DFT results

Compound; System; Theory; Remark; Result
amorphous InGaZnO_x (In/Ga/Zn molar ratio 1/1/2); "O atom (bonded to 2 Ga and 1 Zn; 2.85 Å from the defect) (the higher in coupling of 2 such) at interstitial H (charge -1; as a hydroxyl; nearest metals Zn at 2.5 Å, Ga at 2.5 Å, Zn at 2.6 Å, Ga at 2.7 Å and Zn at 2.8 Å)"; LAK on r²SCAN geometries; "such values missed their lab check; a learned potential made the glass; metals trap two of the electrons, and in HSE06 such forms are almost never as stable as charge +1; includes a lasting rearrangement of the glass"; ¹⁷O quadrupole coupling constant (C_Q) 5.63 MHz
aqueous [Sc(C6H5O7)(H2O)4]; "pentagonal bipyramidal, singlet, ligand bound by 1 alcohol O and 2 carboxyl O, protonated at carboxyl O; ligand, in any protonation state: citrate"; ωB97M-V/SMD//B3LYP-D4 with 12 explicit outer waters; -; intrinsic atomic orbital charge summed over the explicit outer waters 0.18 e
amorphous ternary oxide containing indium and gallium in a mole ratio of 1 to 1; "O atom (bonded to 3 In; 3.03 Å from the defect) at an O vacancy holding two H (charge 0; as two H on metals; the missing O was bonded to 2 In and 2 Ga; nearest metals Ga at 2.2 Å, Ga at 2.2 Å, In at 2.3 Å, In at 2.8 Å and In at 3.4 Å)"; HSE06 on r²SCAN geometries; "such values missed their lab check; a learned potential made the glass"; ¹⁷O quadrupole coupling constant (C_Q) 5.12 MHz
amorphous In-Zn oxide (In:Zn = 5:1); defect-free; r²SCAN ΔSCF; "such values missed their lab check; a learned potential made the glass"; "change in the mean O 1s − In 3d binding-energy difference relative to crystalline In₂O₃, mean over 7 quenched samples -0.15 eV; lowest value over 7 quenched samples of the change in the mean O 1s less In 3d binding-energy difference relative to crystalline In₂O₃ -0.20 eV; maximum over 7 quenched samples of the change in the average O 1s minus In 3d binding-energy separation relative to crystalline In₂O₃ -0.11 eV; 1σ spread of the change in the mean binding energy difference (O 1s − In 3d) across 7 quenched samples 0.04 eV; change in the mean O 1s − Zn 2p binding-energy difference relative to crystalline ZnO, mean over 7 quenched samples -0.54 eV; lowest value over 7 quenched samples of the change in the mean O 1s less Zn 2p binding-energy difference relative to crystalline ZnO -0.64 eV"